DFT results

With HSE06, we obtain for an interstitial O2 molecule in amorphous InGaZnO4 (at a site beside a void where it rests at charge 0 as a triplet O2 molecule, with O bonded to no metal, and O bonded to Zn at 2.25 Å, Fermi level at the conduction band minimum, against O2 gas) (remark: a learned potential made the glass; not checked against measurements, and a related check on crystals missed; without dispersion; one site in one model) a ΔE$_f$ (charge 0) of 1.62 eV, a ΔE$_f$ (charge -1) of 0.80 eV and a ΔE$_f$ (charge -2) of 0.38 eV.